First-principles data

- amorphous In-Ga-O with In:Ga = 3:1, 108 O atoms, defect-free, quenched sample 8: DFT (r2SCAN) (remark: not checked against measurements; a learned potential made the glass) initial-state O 1s core-electron binding energy (CEBE) relative to the mean of all O atoms, averaged across the 25 with bonds to 2 In and 1 Ga -0.08 eV, initial-state O 1s core-electron binding energy (CEBE) relative to the mean of all O atoms, averaged across the 7 with bonds to 2 In and 2 Ga -0.08 eV, mean initial-state O 1s BE shift of the 14 atoms with 3 In nearest neighbors (vs. the overall O mean) -0.28 eV, initial-state O 1s core-electron binding energy (CEBE) relative to the mean of all O atoms, averaged across the 32 with bonds to 3 In and 1 Ga 0.17 eV, mean initial-state O 1s BE shift of the 24 atoms with 4 In nearest neighbors (vs. the overall O mean) 0.07 eV, initial-state O 1s core-electron binding energy (CEBE) relative to the mean of all O atoms, averaged across the 4 with bonds to 1 In and 2 Ga 0.04 eV
- amorphous 1:4:1 indium-gallium-zinc oxide, 12 O atoms (those within 4 Å of the defect) at interstitial H (charge -1; as H on metal; nearest metals Ga at 1.7 Å, Zn at 1.9 Å, Ga at 2.5 Å, Ga at 2.6 Å and Ga at 3.2 Å): DFT (r2SCAN) (remark: not checked against measurements; a learned potential made the glass; usually not the lowest form at this charge; without the cell's charged background, about 0.2 eV higher per unit of positive charge) mean initial-state ΔEB(O 1s) relative to the same atoms with no defect -0.15 eV